Simulation summary

GeAsS in P-1, no. 2 by r²SCAN+rVV10 => formation energy -0.17 eV/atom
spinel Lu₂CdSe₄ by r²SCAN+rVV10 => formation energy -1.71 eV/atom
Mg₂Zr₅O₁₂ in P-1, no. 2 by r²SCAN+rVV10 => formation energy -3.59 eV/atom
Lu2NS in P63/mmc by r2SCAN => formation energy -2.05 eV/atom
Cd4ZnS5 in R3m by r²SCAN+rVV10 => formation energy -0.80 eV/atom
Nb5Al2C3 in R-3m by r²SCAN+rVV10 => formation energy -0.64 eV/atom
Mg₆NiO₈ in Fm-3m, no. 225 by r²SCAN+U => formation energy -2.63 eV/atom
ZrSnSe₄ in P-3m1, no. 164 by HSE06 => formation energy -0.97 eV/atom